Relaxed structures from a DFT study of an N vacancy near the interface of SiO2 on GaN(1-100)

They can include metastable forms and reference structures, such as a clean host or a free molecule. Learned potentials proposed many of the starting structures, and made any amorphous part.

A periodic cell (Ga80H4N79O70Si35, charge +2, net moment 1 μB), relaxed in r2SCAN:
268
Lattice="12.7344 0 0 0 10.3688 0 -0.7418 0.9081 25.2844" pbc="T T T"
N 10.883 4.707 0.422
Ga 4.161 3.098 0.487
Ga 10.904 2.749 0.59
N 4.5 4.941 0.581
Ga 10.935 7.941 0.631
Ga 1.369 8.09 0.584
N 10.862 9.897 0.636
N 1.473 10.086 0.59
Ga 1.296 2.829 0.697
N 7.666 4.574 0.713
N 1.369 4.777 0.664
Ga 7.767 7.97 0.654
Ga 4.537 8.072 0.801
N 4.643 10.06 0.848
N 7.746 9.967 0.892
Ga 7.785 2.712 1.039
Ga 12.519 0.24 1.509
Ga 9.34 5.36 1.547
Ga 12.457 5.452 1.482
N 12.478 2.189 1.595
Ga 6.141 5.436 1.625
Ga 2.903 5.558 1.611
N 9.34 7.304 1.614
N 12.547 7.4 1.58
Ga 9.393 0.193 1.741
Ga 2.976 0.308 1.698
N 2.949 2.271 1.655
N 6.159 7.385 1.666
N 2.906 7.479 1.657
N 9.431 2.137 1.759
Ga 6.207 10.393 1.851
N 12.505 4.795 3.345
Ga 12.516 2.836 3.439
N 2.963 4.835 3.414
N 6.146 4.776 3.445
N 9.354 4.767 3.41
Ga 12.532 8.015 3.428
N 12.538 9.978 3.372
Ga 2.968 2.891 3.49
Ga 2.936 8.046 3.508
Ga 6.166 7.955 3.544
Ga 9.36 7.957 3.468
N 9.367 9.915 3.528
N 2.974 10.005 3.487
Ga 9.415 2.825 3.551
Ga 6.199 2.857 3.618
N 6.167 9.938 3.636
Ga 10.981 0.215 4.402
Ga 1.356 0.258 4.383
N 1.38 2.216 4.361
N 4.575 2.202 4.368
N 7.791 2.172 4.42
N 10.982 2.172 4.425
Ga 1.342 5.442 4.354
Ga 4.533 5.441 4.398
Ga 7.784 5.409 4.389
Ga 10.953 5.423 4.361
N 7.768 7.349 4.414
N 1.36 7.391 4.404
N 4.539 7.385 4.408
N 10.961 7.368 4.383
Ga 4.537 0.244 4.463
Ga 7.806 0.209 4.477
Ga 1.371 2.837 6.222
N 1.367 4.79 6.182
N 4.564 4.787 6.212
N 7.762 4.774 6.213
N 10.941 4.78 6.194
Ga 10.962 8.002 6.246
N 1.375 9.973 6.205
N 10.961 9.954 6.225
Ga 4.57 2.84 6.261
Ga 7.774 2.829 6.291
Ga 10.955 2.827 6.259
Ga 1.373 8.018 6.259
Ga 4.549 8.013 6.276
Ga 7.766 7.997 6.274
N 7.769 9.95 6.276
N 4.553 9.966 6.258
N 2.971 2.19 7.112
N 6.167 2.185 7.139
Ga 2.954 5.428 7.141
N -0.199 2.184 7.151
N 9.361 2.181 7.17
Ga 6.167 5.422 7.153
Ga 9.363 5.413 7.161
Ga 12.522 5.422 7.159
N -0.193 7.372 7.198
N 2.959 7.379 7.189
N 6.151 7.37 7.157
N 9.37 7.362 7.151
Ga -0.197 10.598 7.172
Ga 2.953 10.602 7.169
Ga 6.157 10.595 7.171
Ga 9.376 10.592 7.174
Ga -0.215 2.826 8.992
Ga 2.97 2.827 8.963
Ga 6.169 2.83 8.995
Ga 9.348 2.823 9.032
N -0.216 4.781 8.985
N 2.96 4.783 8.956
N 6.173 4.781 8.975
N 9.356 4.771 8.987
Ga 6.146 8.004 9.017
Ga 9.377 8.003 8.999
N -0.198 9.954 8.989
N 2.961 9.96 8.982
N 6.149 9.954 8.976
N 9.36 9.958 8.989
Ga -0.174 8.006 9.069
Ga 2.959 8.015 9.066
N 1.382 2.165 9.848
N 4.57 2.172 9.85
N 7.744 2.197 9.939
N 10.94 2.187 9.934
Ga 1.375 5.444 9.913
Ga 4.561 5.43 9.877
Ga 7.772 5.394 9.939
N 7.768 7.346 9.853
N 10.958 7.354 9.948
Ga 1.385 10.568 9.946
Ga 4.554 10.581 9.914
Ga 7.743 10.61 9.882
Ga 10.953 10.596 9.921
Ga 10.934 5.4 9.958
N 4.554 7.378 9.973
N 1.406 7.387 10.074
Ga 1.384 2.856 11.639
Ga 4.554 2.832 11.661
N 1.365 4.817 11.713
N 4.564 4.789 11.67
Ga 7.777 8.02 11.65
N 4.534 9.944 11.723
N 10.953 9.939 11.726
N 7.726 9.964 11.671
Ga 7.715 2.821 11.816
Ga 10.946 2.835 11.786
N 7.788 4.761 11.786
N 10.909 4.782 11.799
Ga 10.963 7.99 11.782
N 1.39 9.919 11.759
Ga 4.576 8.011 11.855
Ga 1.418 8 12.032
N 2.956 2.211 12.514
N -0.158 2.133 12.607
N 9.339 2.133 12.638
N 6.252 7.319 12.606
N 9.324 7.406 12.647
Ga 9.329 10.569 12.601
N 6.091 2.125 12.705
Ga 2.987 5.4 12.658
Ga 6.149 5.366 12.651
Ga -0.198 10.533 12.701
Ga 6.138 10.532 12.669
Ga 2.965 10.602 12.725
Ga -0.21 5.356 12.754
Ga 9.343 5.427 12.811
N -0.238 7.308 12.908
N 3.101 7.355 13.108
H 9.364 2.41 13.623
Si 0.041 2.746 14.246
Si 2.901 2.848 14.164
O 2.891 4.435 14.156
O 5.994 4.394 14.174
O 6.093 9.521 14.187
O 9.164 9.758 14.193
H 2.891 10.259 14.198
Si 5.764 2.821 14.317
O -0.185 4.328 14.252
Si 6.374 7.949 14.26
Si 9.22 8.163 14.261
O -0.221 9.6 14.271
Si 12.155 8.061 14.521
O 9.451 5.015 14.58
O 1.513 2.281 14.777
O 4.282 2.334 14.814
O 5.21 7.059 14.944
Si 3.634 7.467 14.9
O 7.831 7.579 14.89
O 10.609 7.732 14.941
O 11.649 1.913 15.049
O 6.7 2.128 15.398
O 3.689 8.907 15.687
O 0.173 7.37 15.763
O 2.852 6.437 15.862
Si 9.347 4.704 16.157
O 7.89 4.123 16.517
Si 11.365 2.296 16.592
O 10.375 3.538 16.595
Si 7.264 2.681 16.804
O 8.232 1.456 17.146
O 9.6 5.88 17.236
O 0.033 2.735 17.254
Si 3.897 9.171 17.29
O 10.779 1.041 17.419
Si 0.097 7.591 17.381
Si 2.784 6.423 17.495
O 0.395 9.172 17.569
O 2.796 10.305 17.658
O 6.252 2.927 18.025
O 1.243 6.597 17.956
O 3.627 7.721 17.984
O 5.292 9.64 17.998
Si 9.358 1.077 18.194
O 3.422 5.108 18.185
O 11.475 7.297 18.19
Si 1.428 10.007 18.473
Si 10.111 6.543 18.61
Si 0.417 2.522 18.806
O 9.057 10.024 18.823
O 0.803 0.984 19.066
O 1.617 3.493 19.147
O 8.932 7.507 19.148
O 9.385 2.243 19.324
Si 3.092 4.019 19.344
O 4.121 2.785 19.376
Si 5.712 2.555 19.486
Si 5.638 9.857 19.592
O 1.811 9.031 19.685
O 11.925 2.949 19.75
Si 8.557 8.9 19.844
O 6.046 1.029 19.853
O 10.423 5.597 19.922
O 6.944 8.992 20.056
Si 10.572 2.406 20.413
O 4.32 9.561 20.517
O 6.354 3.457 20.689
O 3.156 4.656 20.829
Si 2.911 8.803 20.816
O 3.263 7.245 20.91
O 10.874 0.931 20.976
O 8.149 5.355 21.178
O 5.477 5.878 21.245
O 9.425 9.087 21.23
Si 9.752 5.082 21.305
O 10.062 3.5 21.487
Si 6.67 4.804 21.506
Si 3.87 5.909 21.497
O 12.078 9.024 21.773
Si 10.71 9.917 21.78
O 2.093 9.211 22.152
O 10.331 5.763 22.705
Si 0.604 9.338 22.769
O 6.659 4.638 23.148
O 3.475 5.835 23.1
O 0.345 10.931 23.116
O 10.54 10.415 23.319
O 8.229 11.147 23.809
O 2.67 1.032 23.868
O 5.452 11.113 23.899
O 8.246 6.567 23.996
Si 9.863 6.459 24.088
O 0.564 8.476 24.143
Si 6.872 5.799 24.233
O 5.642 6.827 24.159
Si 9.783 1.06 24.271
Si 1.108 1.354 24.256
Si 4.036 6.724 24.304
O 10.133 2.623 24.369
O 0.856 2.935 24.378
O 10.42 7.92 24.362
H 7.061 8.777 24.42
Si 4.079 1.345 24.532
O 3.523 8.218 24.465
Si 6.883 1.195 24.555
O 4.261 2.945 24.671
O 6.883 2.767 24.79
H 0.646 6.026 24.981

A periodic cell (Ga80H4N79O70Si35, charge +2, net moment 1 μB), relaxed in r2SCAN:
268
Lattice="12.7344 0 0 0 10.3688 0 -0.7418 0.9081 25.2844" pbc="T T T"
N 10.899 4.738 0.416
Ga 10.926 2.781 0.594
N 4.593 4.771 0.609
Ga 10.935 7.968 0.622
Ga 1.376 8.065 0.592
N 10.828 9.928 0.618
N 1.45 10.082 0.586
Ga 1.349 2.847 0.725
Ga 4.539 2.822 0.694
N 7.715 4.606 0.689
N 1.386 4.779 0.675
Ga 7.744 8.008 0.656
Ga 4.537 7.971 0.814
N 4.589 9.977 0.848
Ga 7.767 2.734 0.921
N 7.672 10.01 0.877
Ga 12.491 0.258 1.515
Ga 9.353 5.388 1.541
Ga 12.473 5.463 1.484
N 2.988 2.22 1.644
N 12.487 2.205 1.602
Ga 6.178 5.41 1.648
Ga 2.956 5.472 1.597
N 9.333 7.337 1.594
N 12.542 7.414 1.579
Ga 9.347 0.205 1.719
Ga 2.927 0.27 1.724
N 9.377 2.152 1.685
N 2.906 7.419 1.668
N 6.168 7.359 1.667
Ga 6.149 0.172 1.859
O 6.084 2.185 1.857
N 12.498 4.8 3.344
Ga 12.495 2.841 3.441
N 2.967 4.807 3.419
N 9.344 4.779 3.397
Ga 12.522 8.016 3.43
N 12.514 9.979 3.368
Ga 9.366 2.833 3.512
Ga 2.961 2.864 3.506
N 6.148 4.782 3.471
Ga 2.929 8.015 3.514
Ga 6.154 7.977 3.536
Ga 9.345 7.971 3.46
N 9.336 9.931 3.507
N 2.951 9.975 3.501
N 6.134 9.946 3.614
Ga 6.135 2.871 3.686
Ga 1.332 0.248 4.389
Ga 10.951 0.223 4.39
N 1.357 2.206 4.359
N 4.527 2.19 4.432
N 7.762 2.179 4.41
N 10.939 2.181 4.397
Ga 1.34 5.432 4.35
Ga 4.535 5.439 4.408
Ga 7.774 5.42 4.394
Ga 10.94 5.425 4.355
N 1.346 7.38 4.406
N 4.535 7.381 4.412
N 7.758 7.361 4.407
N 10.945 7.373 4.374
Ga 4.516 0.234 4.479
Ga 7.772 0.218 4.468
Ga 1.356 2.832 6.226
Ga 10.929 2.826 6.243
N 1.358 4.784 6.181
N 4.554 4.784 6.223
N 7.755 4.774 6.215
N 10.928 4.78 6.188
Ga 10.947 8.003 6.24
N 1.358 9.967 6.208
N 10.941 9.957 6.213
Ga 4.54 2.834 6.289
Ga 7.763 2.825 6.279
Ga 1.361 8.011 6.261
Ga 4.539 8.006 6.281
Ga 7.753 8 6.269
N 4.536 9.957 6.271
N 7.751 9.953 6.267
N 2.942 2.183 7.134
N 6.155 2.184 7.146
N 12.511 2.183 7.139
Ga 2.943 5.424 7.145
N 9.358 7.363 7.148
N 9.346 2.181 7.169
Ga 6.16 5.417 7.158
Ga 9.351 5.412 7.161
Ga 12.51 5.419 7.153
N -0.209 7.37 7.194
N 2.945 7.375 7.192
N 6.143 7.366 7.158
Ga 2.935 10.597 7.176
Ga 6.143 10.595 7.173
Ga 9.357 10.593 7.168
Ga 12.517 10.596 7.167
Ga -0.231 2.823 8.984
Ga 2.953 2.824 8.976
Ga 6.16 2.827 8.998
Ga 9.336 2.821 9.028
N -0.227 4.778 8.98
N 2.949 4.78 8.961
N 6.166 4.779 8.982
N 9.347 4.77 8.987
Ga 6.137 8.001 9.017
Ga 9.366 8.002 8.996
N -0.213 9.952 8.984
N 2.948 9.955 8.988
N 6.139 9.951 8.979
N 9.347 9.957 8.984
Ga -0.186 8.004 9.065
Ga 2.949 8.011 9.068
N 1.362 2.161 9.851
N 4.559 2.17 9.855
N 7.734 2.196 9.944
N 10.927 2.184 9.931
Ga 1.363 5.441 9.912
Ga 4.552 5.426 9.88
Ga 7.764 5.391 9.943
N 7.759 7.343 9.855
N 10.947 7.351 9.945
Ga 1.371 10.566 9.945
Ga 4.544 10.579 9.915
Ga 7.732 10.608 9.883
Ga 10.94 10.594 9.918
Ga 10.925 5.398 9.954
N 4.544 7.375 9.974
N 1.393 7.385 10.072
Ga 1.371 2.853 11.638
Ga 4.548 2.828 11.666
N 1.357 4.815 11.712
N 4.557 4.786 11.674
Ga 7.771 8.016 11.651
N 4.527 9.942 11.725
N 10.943 9.935 11.723
N 7.718 9.961 11.672
Ga 7.708 2.818 11.82
Ga 10.936 2.832 11.78
N 7.783 4.759 11.794
N 10.904 4.778 11.795
Ga 10.954 7.987 11.779
N 1.38 9.916 11.758
Ga 4.57 8.009 11.852
Ga 1.408 7.998 12.027
N 2.945 2.206 12.512
N -0.17 2.129 12.605
N 9.333 2.13 12.639
N 6.246 7.317 12.608
N 9.319 7.402 12.649
Ga 9.321 10.566 12.6
N 6.085 2.123 12.717
Ga 2.979 5.398 12.657
Ga 6.142 5.362 12.657
Ga -0.209 10.53 12.699
Ga 6.13 10.53 12.671
Ga 2.956 10.597 12.724
Ga -0.218 5.352 12.754
Ga 9.342 5.421 12.814
N -0.247 7.305 12.906
N 3.095 7.356 13.104
H 9.363 2.408 13.623
Si 0.03 2.741 14.241
Si 2.888 2.843 14.161
O 2.878 4.43 14.153
O 5.987 4.392 14.183
O 6.089 9.52 14.19
O 9.159 9.755 14.193
H 2.887 10.25 14.197
Si 5.751 2.82 14.328
O -0.191 4.324 14.252
Si 6.371 7.948 14.26
Si 9.216 8.16 14.262
O -0.229 9.598 14.27
Si 12.149 8.058 14.518
O 9.496 5 14.581
O 1.501 2.274 14.773
O 4.267 2.331 14.815
O 5.203 7.064 14.945
Si 3.627 7.472 14.89
O 7.827 7.574 14.89
O 10.605 7.731 14.944
O 11.64 1.906 15.047
O 6.667 2.131 15.43
O 3.676 8.9 15.705
O 2.844 6.431 15.837
O 0.176 7.366 15.754
Si 9.39 4.689 16.157
O 7.93 4.106 16.496
Si 11.382 2.266 16.599
O 10.428 3.54 16.627
Si 7.273 2.689 16.814
O 8.226 1.451 17.155
O 9.617 5.871 17.237
O 0.068 2.636 17.264
Si 3.909 9.13 17.31
O 10.77 1.012 17.41
Si 0.116 7.562 17.373
Si 2.79 6.383 17.465
O 0.444 9.132 17.592
O 2.828 10.266 17.729
O 1.251 6.546 17.936
O 3.639 7.669 17.985
O 5.316 9.59 18.003
O 6.298 2.975 18.061
O 3.431 5.049 18.116
Si 9.357 1.073 18.196
O 11.491 7.295 18.181
Si 1.459 9.943 18.531
Si 10.131 6.541 18.605
Si 0.453 2.449 18.818
O 9.043 10.032 18.841
O 0.812 0.91 19.131
O 1.682 3.392 19.126
O 8.95 7.504 19.14
O 9.413 2.254 19.313
Si 3.118 4.013 19.324
Si 5.782 2.56 19.52
O 4.197 2.832 19.468
Si 5.662 9.848 19.587
O 11.968 2.929 19.749
O 1.849 8.941 19.729
O 6.097 1.016 19.82
Si 8.563 8.887 19.847
O 10.467 5.609 19.921
O 6.95 8.967 20.072
Si 10.599 2.41 20.402
O 4.336 9.606 20.519
O 6.464 3.394 20.753
O 3.09 4.758 20.757
Si 2.954 8.831 20.88
O 10.88 0.93 20.965
O 8.193 5.37 21.149
O 3.374 7.313 21.135
O 9.433 9.074 21.231
Si 9.793 5.094 21.3
O 5.499 5.782 21.258
O 10.102 3.511 21.477
Si 6.744 4.775 21.526
Si 3.9 5.877 21.536
O 12.077 9.049 21.799
Si 10.699 9.929 21.782
O 2.116 9.336 22.177
O 10.351 5.777 22.707
Si 0.61 9.37 22.78
O 3.535 5.654 23.132
O 0.326 10.954 23.134
O 6.806 4.653 23.174
O 10.45 10.456 23.302
O 8.153 0.957 23.823
O 5.343 11.085 23.841
O 2.62 1.344 23.857
O 8.282 6.672 23.983
Si 9.897 6.498 24.083
O 5.647 6.81 24.116
O 0.594 8.494 24.138
Si 6.933 5.864 24.226
Si 9.736 1.121 24.267
Si 1.004 1.428 24.283
Si 4.058 6.571 24.339
O 10.106 2.677 24.36
O 0.631 2.969 24.379
O 10.48 7.951 24.355
H 7.014 8.827 24.416
Si 6.765 1.222 24.55
O 3.47 8.042 24.513
Si 4.008 1.228 24.579
O 6.399 2.768 24.769
H 0.674 5.999 24.984

A periodic cell (Ga80H4N79O70Si35, net moment 1 μB), relaxed in r2SCAN:
268
Lattice="12.7344 0 0 0 10.3688 0 -0.7418 0.9081 25.2844" pbc="T T T"
N 10.905 4.731 0.402
Ga 7.768 2.554 0.636
Ga 10.95 2.774 0.611
N 4.58 4.879 0.639
Ga 7.757 8.04 0.636
Ga 10.935 7.957 0.622
Ga 1.394 8.073 0.605
N 10.862 9.924 0.62
N 1.485 10.066 0.588
Ga 1.396 2.828 0.692
N 7.706 4.517 0.672
N 1.405 4.777 0.663
Ga 4.51 2.964 0.802
Ga 4.562 8.072 0.787
N 4.64 10.056 0.8
N 7.717 10.017 0.908
Ga 12.534 0.258 1.502
Ga 9.334 5.35 1.527
Ga 12.486 5.453 1.473
N 12.532 2.206 1.589
Ga 6.202 5.429 1.641
Ga 2.96 5.519 1.608
N 9.336 7.315 1.584
N 6.186 7.384 1.649
N 12.549 7.405 1.569
Ga 9.386 0.221 1.738
Ga 2.989 0.294 1.698
N 2.988 2.249 1.69
N 9.396 2.163 1.659
N 2.933 7.456 1.655
O 6.105 2.197 1.827
Ga 6.155 0.197 1.851
N 12.511 4.798 3.339
Ga 12.516 2.838 3.429
N 2.973 4.823 3.427
N 9.351 4.778 3.393
Ga 9.355 7.963 3.442
Ga 12.532 8.017 3.419
N 12.535 9.98 3.364
Ga 9.365 2.829 3.468
Ga 2.961 2.873 3.519
N 6.159 4.791 3.465
Ga 2.947 8.035 3.502
Ga 6.17 7.987 3.514
N 9.363 9.923 3.518
N 2.974 9.992 3.492
Ga 6.167 2.869 3.634
N 6.152 9.952 3.613
Ga 1.35 5.439 4.345
Ga 10.948 5.421 4.339
Ga 10.972 0.227 4.383
Ga 1.354 0.253 4.375
N 1.362 2.209 4.379
N 4.553 2.204 4.427
N 7.779 2.179 4.407
N 10.948 2.185 4.383
Ga 4.55 5.446 4.397
Ga 7.782 5.42 4.383
N 1.36 7.389 4.399
N 4.551 7.389 4.407
N 7.769 7.363 4.404
N 10.957 7.37 4.37
Ga 4.537 0.248 4.467
Ga 7.788 0.22 4.455
Ga 1.363 2.836 6.224
Ga 10.937 2.827 6.222
N 1.366 4.79 6.187
N 4.563 4.791 6.226
N 7.764 4.777 6.216
N 10.937 4.782 6.186
Ga 1.372 8.016 6.248
Ga 10.956 8.004 6.225
N 1.371 9.971 6.208
N 10.954 9.959 6.216
Ga 4.558 2.84 6.27
Ga 7.774 2.825 6.259
Ga 4.551 8.012 6.265
Ga 7.763 8.003 6.254
N 4.549 9.964 6.27
N 7.763 9.955 6.268
N 2.957 2.19 7.135
N 6.169 2.189 7.149
N 12.515 2.186 7.144
Ga 2.953 5.429 7.136
Ga 6.169 5.421 7.147
Ga 9.359 5.414 7.148
Ga 12.516 5.422 7.143
N 9.368 7.366 7.148
N 9.356 2.184 7.169
N -0.199 7.374 7.193
N 2.957 7.38 7.192
N 6.153 7.371 7.159
Ga -0.205 10.6 7.157
Ga 2.948 10.603 7.164
Ga 6.155 10.6 7.162
Ga 9.368 10.597 7.158
Ga -0.228 2.827 8.975
Ga 2.962 2.828 8.964
Ga 6.168 2.831 8.987
Ga 9.342 2.824 9.015
N -0.223 4.783 8.983
N 2.955 4.785 8.965
N 6.171 4.783 8.985
N 9.352 4.774 8.989
Ga 6.144 8.006 9.005
Ga 9.371 8.006 8.984
N -0.206 9.956 8.987
N 2.956 9.96 8.989
N 6.146 9.956 8.981
N 9.353 9.961 8.987
Ga -0.18 8.007 9.052
Ga 2.956 8.015 9.056
N 1.368 2.166 9.851
N 4.567 2.174 9.858
N 7.741 2.2 9.948
N 10.931 2.188 9.935
Ga 1.368 5.445 9.902
Ga 4.558 5.431 9.871
Ga 7.769 5.396 9.933
Ga 10.929 5.402 9.946
N 7.765 7.348 9.859
N 10.952 7.356 9.947
Ga 1.377 10.57 9.935
Ga 4.551 10.582 9.907
Ga 7.738 10.613 9.875
Ga 10.946 10.598 9.909
N 4.55 7.38 9.978
N 1.4 7.389 10.076
Ga 1.372 2.857 11.629
Ga 7.771 8.021 11.645
Ga 4.551 2.833 11.658
N 1.356 4.819 11.712
N 4.561 4.791 11.675
N 4.53 9.947 11.727
N 10.946 9.941 11.726
N 7.72 9.967 11.675
Ga 7.711 2.823 11.811
Ga 10.937 2.837 11.772
N 7.785 4.765 11.796
N 10.904 4.784 11.799
Ga 4.571 8.012 11.845
Ga 10.955 7.992 11.77
N 1.383 9.92 11.761
Ga 1.409 7.999 12.013
N 2.946 2.214 12.514
N -0.168 2.133 12.609
N 9.335 2.136 12.642
Ga 2.979 5.401 12.646
N 6.248 7.323 12.615
Ga 9.323 10.572 12.594
N 6.087 2.128 12.723
Ga -0.217 5.355 12.748
Ga 6.145 5.366 12.651
N 9.319 7.409 12.653
Ga -0.205 10.531 12.695
Ga 6.131 10.534 12.667
Ga 2.958 10.602 12.718
Ga 9.342 5.427 12.806
N -0.247 7.308 12.91
N 3.1 7.354 13.115
H 9.365 2.415 13.626
O 2.875 4.438 14.149
Si 0.03 2.747 14.238
Si 2.886 2.851 14.155
O 5.987 4.399 14.187
O 6.09 9.528 14.196
O 9.163 9.765 14.194
H 2.888 10.273 14.196
Si 5.748 2.827 14.325
O -0.197 4.329 14.255
Si 6.371 7.955 14.26
Si 9.217 8.169 14.259
O -0.227 9.601 14.277
Si 12.148 8.059 14.514
O 9.478 5.006 14.583
O 1.5 2.287 14.78
O 4.263 2.345 14.82
Si 3.628 7.458 14.887
O 7.829 7.588 14.897
O 5.21 7.071 14.961
O 10.603 7.74 14.95
O 11.642 1.911 15.051
O 6.654 2.139 15.44
O 3.659 8.893 15.693
O 0.163 7.358 15.758
O 2.854 6.418 15.85
Si 9.372 4.692 16.155
O 7.912 4.116 16.507
Si 11.37 2.27 16.598
O 10.403 3.534 16.623
Si 7.262 2.693 16.821
O 8.226 1.462 17.15
O 9.607 5.87 17.237
O 0.048 2.657 17.271
Si 3.887 9.134 17.293
O 10.763 1.013 17.41
Si 0.096 7.557 17.376
Si 2.784 6.385 17.478
O 0.403 9.134 17.584
O 2.796 10.268 17.693
O 1.241 6.551 17.937
O 3.627 7.679 17.98
O 5.289 9.597 17.99
O 6.296 2.968 18.077
Si 9.348 1.067 18.196
O 3.419 5.065 18.162
O 11.482 7.268 18.2
Si 1.434 9.944 18.509
Si 10.111 6.524 18.617
Si 0.437 2.456 18.822
O 9.015 10.018 18.817
O 0.8 0.915 19.112
O 1.663 3.402 19.131
O 8.932 7.496 19.139
O 9.403 2.236 19.321
O 4.176 2.813 19.446
Si 3.105 4.007 19.355
Si 5.759 2.538 19.526
Si 5.628 9.829 19.583
O 1.83 8.936 19.69
O 6.072 0.993 19.809
O 11.951 2.922 19.756
Si 8.539 8.882 19.841
O 10.412 5.577 19.926
O 6.923 8.948 20.048
Si 10.59 2.384 20.416
O 4.298 9.59 20.504
O 6.436 3.346 20.771
O 3.088 4.699 20.81
Si 2.925 8.775 20.848
O 10.883 0.896 20.944
O 3.395 7.254 20.979
O 8.158 5.304 21.212
O 9.403 9.076 21.218
Si 9.768 5.065 21.328
O 5.48 5.716 21.337
O 10.091 3.48 21.488
Si 6.713 4.696 21.598
Si 3.873 5.861 21.567
O 12.037 9.005 21.807
Si 10.679 9.91 21.793
O 2.06 9.187 22.145
O 10.363 5.766 22.697
Si 0.578 9.314 22.796
O 3.435 5.774 23.139
O 0.309 10.902 23.135
O 6.771 4.51 23.245
O 10.417 10.452 23.291
O 2.66 1.006 23.818
O 5.498 0.939 23.89
O 8.203 1.103 23.861
O 8.265 6.572 23.924
Si 9.881 6.474 24.085
O 5.642 6.746 24.069
Si 6.913 5.796 24.248
O 0.564 8.448 24.155
Si 9.79 1.15 24.288
Si 1.107 1.337 24.258
O 10.417 7.949 24.33
O 10.261 2.679 24.358
O 0.814 2.902 24.366
Si 4.048 6.628 24.356
H 7.048 8.791 24.403
Si 4.05 1.398 24.504
O 3.54 8.13 24.485
O 4.16 2.997 24.59
Si 6.858 1.444 24.669
H 0.695 6.022 24.981
